Computed values

HSE06 ΔSCF on r2SCAN geometries gives a Ga atom (with a share of the trapped electrons; neighbours O at 1.85, 1.87 and 1.90 Å; nearest metal In at 2.80 Å; 1.52 Å from the defect) at an O vacancy with one H 2.1 Å away (charge -1; as H on metal; the missing O was bonded to 2 In and 1 Ga; the metals nearest to the vacant site are Ga at 1.5 Å, In at 1.7 Å, In at 2.3 Å, Ga at 3.8 Å and In at 3.9 Å) in amorphous In-Ga-Zn oxide (In:Ga:Zn = 2:1:1) (remark: not checked against measurements; a learned potential made the glass; metals trap two of the electrons, and in HSE06 such forms are almost never as stable as charge +1; without the cell's charged background, about 0.2 eV higher per unit of positive charge) a core-level Ga 2p binding-energy shift (relative to its element's mean in the defect-free film) of -0.29 eV.
HSE06 + one-dimensional multiphonon theory gives P at the Se position in zinc blende ZnSe (net spin 1 μB at charge 0 and 0 μB at charge -1) (remark: from an extrapolated curve; near or past the s-wave limit, so it only shows fast capture; such values missed their lab check badly, and real capture can be far faster) a direct multiphonon capture cross-section at 300 K (hole capture at charge -1) of 8.9e-13 cm², a direct multiphonon capture cross-section at 150 K (hole capture at charge -1) of 1.6e-12 cm², a direct multiphonon capture cross-section at 450 K (hole capture at charge -1) of 5.8e-13 cm², a direct multiphonon capture coefficient at 300 K (hole capture at charge -1) of 1.1e-05 cm³/s and an activation energy of the capture cross-section near 300 K (hole capture at charge -1) of -0.03 eV.
RPBE ΔSCF on r2SCAN+rVV10 geometries gives an I atom (bonded to C, and to 3 Cu of the surface) of intact adsorbed CF3I on bare Cu(111) slab (coverage 1.14 per nm²) (remark: its lab check passed, but had no case like this) a core-level I 3d5/2 binding energy (from the Fermi level, calibrated to one measured line) of 620.18 eV.
r2SCAN on HSE06 geometries gives Y at the Ti position in rutile TiO2 (charge 0, spin 1/2, about C1 symmetry, nucleus: Ti with 6 O at 1.83 to 2.11 Å, 2.11 Å from the atom with the most spin) (remark: in a test radical the isotropic part was over 25% off the all-electron value) an isotropic ⁴⁷Ti hyperfine coupling a of 4.17 MHz and an axial ⁴⁷Ti hyperfine coupling b (A∥ = a + 2b) of -0.23 MHz.
rev-vdW-DF2 predicts that Ru(CH3C(O)CHC(CH2)O)(acac)(CO)2 adsorbed on Al/Ru-terminated RuAl(110) (acac: acetylacetonate) (remark: this method missed its lab check) has a formation energy (against Ru(s), CH4(g), H2O(g) and H2(g)) of 10.76 eV.
G0W0@ωB97X-D3(BJ)//ωB97X-D3(BJ) gives gaseous AlCl(NEtMe) (name: chloro(ethylmethylamido)aluminium) (remark: not checked against measurements) a binding energy of occupied level 19 (counted from the highest, with levels of like energy grouped) of 24.5 eV and a binding energy of occupied level 20 (counted from the highest, with levels of like energy grouped) of 27.6 eV.
r2SCAN ΔSCF on r2SCAN+rVV10 geometries gives an O atom (in CH5O3Si; bonded to H and O; accepting an H bond from O, donating an H bond to O) of the adsorbed product of the step O-SiH2Me* + O3 → O-SiHMe(OOOH)* (earlier: SiH3Me binds at O-H and loses H as H2) on low-cristobalite SiO2 (101) facet terminated by single silanols at 4.9/nm² (coverage 0.61 per nm²) (remark: its lab check passed, but had no case like this; the product may have lower forms) an initial-state part of the O 1s shift (relative to the substrate's own line) of 1.55 eV.
r2SCAN+rVV10 gives (0001)-oriented wurtzite AlN between shorted (111)-oriented platinum electrodes (8 cation planes thick, fcc Pt strained to fit the film, abrupt single-domain model, with 1 N removed and 1 O added for each outermost cation at its top interface, polarized away from the top interface, at the interface that the polarization points away from) (remark: not checked against measurements; an electrode reconstructed) an areal density of contacts from the film's Al to the electrode's Pt of 4.0 per nm², a shortest length of contacts from the film's Al to the electrode's Pt of 2.64 Å and a mean length of contacts from the film's Al to the electrode's Pt of 2.64 Å.